Simulation summary

At the r2SCAN+SOC level, trigonal NiPd2 (P-3m1, trigonal) shows a net magnetization of 0.6 μ_B/atom. Experimentally, unstrained Fe2O3 (γ) has a saturation moment per atom of 0.46 μB. According to HSE06, Rh2O3(II)-type iron sesquioxide (Pbcn, orthorhombic) (uniaxial strain ε = +1% along [100]) has a net magnetization of 2.0 μ_B/atom. At the r2SCAN level, MgMnTeO6 (P312) (at 6 GPa) (remark: not the ground state) shows a net magnetization of 0.3 μ_B/atom. At the PBEsol+SOC level, rhombohedral FeNi2O6Ta (R3, rhombohedral) shows a net magnetization of 0.5 μ_B/atom. At the MN15-L level, SrPtMnGe2 (I-4m2) shows a net magnetization of 0.8 μ_B/atom. At the HSE06 level, monoclinic CoCu5Ni (Cm, monoclinic) shows a net magnetization of 0.3 μ_B/atom. According to r2SCAN, rhombohedral MgNdOP (R-3m, rhombohedral) has a net magnetization of 0.8 μ_B/atom. According to rev-vdW-DF2, CuF3 (C2/m) (+3% shear strain between [010] and [001]) has a net magnetization of 0.5 μ_B/atom.